DFT results

Compound  System  Theory  Remark  Result
the reaction CH2CHCH2O* → CH2CHCHO* + H* on Ni(111)  -  RPBE//rev-vdW-DF2  -  activation energy from the adsorbed reactant 0.48 eV
dissociation of adsorbed SiBrN(CH3)2 into adsorbed SiN(CH3)2 and Br on Si/Ti-terminated C54 TiSi2(131) (a < b < c setting)  -  rev-vdW-DF2  this method missed its lab check; a pose with a barely broken bond is lower; an earlier saddle may be higher  activation energy from the adsorbed reactant 0.28 eV
elementary step Al(Me-amd)(CH3)* → Al(CH3)* + Me-amd* on the Al-terminated Ni2Al3(10-11) surface  Me-amd: N,N'-dimethylacetamidinate  r²SCAN+rVV10//rev-vdW-DF2  the same calculation in rev-vdW-DF2 missed its lab check  activation energy from the adsorbed reactant 0.88 eV
adsorbed CH3NC(CH2)NCH3 → adsorbed CH3NC(CH2)NCH2 + adsorbed H on θ-CuAl2(101) with Al/Cu termination  -  rev-vdW-DF2  this method missed its lab check  activation energy from the adsorbed reactant 1.14 eV
reaction Si2Cl6* → 2 SiCl3* on Ni-terminated δ-Ni2Si(100) (axes b < a < c) precovered with 3.8 CO per nm²  1.05 nm² of surface per periodic cell  RPBE//rev-vdW-DF2  the layer rearranges into a higher form than its reference, and a lower one may exist; DFT didn't follow the whole path; the reactant is unbound in this method, so this means little  activation energy from the adsorbed reactant 2.61 eV
reaction Sc(N(CH3)2)3* → Sc(N(CH3)2)2* + N(CH3)2* on Sc/Si-terminated ScSi(010) (axes c < a < b)  -  r²SCAN+rVV10//rev-vdW-DF2  the same calculation in rev-vdW-DF2 missed its lab check  activation energy from the adsorbed reactant 1.04 eV; E_TS relative to the gas-phase reactant -3.03 eV
the reaction Al(CH3)2Cl* → Al(CH3)Cl* + CH3* on Al/Co-terminated CoAl(110) precovered with 6.6 Cl per nm²  0.91 nm² cell  r²SCAN+rVV10//rev-vdW-DF2  the same calculation in rev-vdW-DF2 missed its lab check on clean surfaces' barriers; the energy of spin polarization is rev-vdW-DF2's; an adsorbed state may be short-lived; the program warned about an electronic state; the layer rearranges into a higher form than its reference, and a lower one may exist; the slab's lower magnetic state isn't used  activation energy from the adsorbed reactant 0.37 eV
the reaction SiHOC(CH3)(CHC(CH3)(O))* → SiOC(CH3)(CHC(CH3)(O))* + H* on Rh(100)  -  rev-vdW-DF2  this method missed its lab check; the path may rise further; only an estimate, as no saddle converged  activation energy from the adsorbed reactant 0.62 eV
reaction RuO(EtCp)* → RuO* + (EtCp)* on Ru(10-11)  -  rev-vdW-DF2  this method missed its lab check; DFT didn't follow the whole path  activation energy from the adsorbed reactant 1.21 eV
reaction SiH3CH3* → CH3* + SiH3* on Si-terminated PtSi(011) (axes b < a < c) precovered with 3.8 CH2CHCH2 per nm²  1.58 nm² of surface per periodic cell  r²SCAN+rVV10//rev-vdW-DF2  the same calculation in rev-vdW-DF2 missed its lab check on clean surfaces' barriers; the barrier may be too high, as the path starts above the reactants' lowest state  activation energy from the adsorbed reactant 2.35 eV; activation energy of the reverse reaction from the separately adsorbed products 2.86 eV; E_TS relative to the gas-phase reactant 1.96 eV; difference in gas-referenced transition-state energy between the covered and clean surfaces (covered − clean) 1.13 eV
elementary step H2* → 2H* on Mo(321) in the presence of 1.8 C6H6* per nm²  1.67 nm² of surface per periodic cell  rev-vdW-DF2  this method missed its lab check on clean surfaces' barriers; it may split as it lands  activation energy from the adsorbed reactant 0.02 eV
reaction Hf(CH3O)(MeCp)* → Hf(CH3O)* + (MeCp)* on Hf/N-terminated HfN(100)  -  optB88-vdW//rev-vdW-DF2  the same calculation in rev-vdW-DF2 missed its lab check  activation energy from the adsorbed reactant 1.94 eV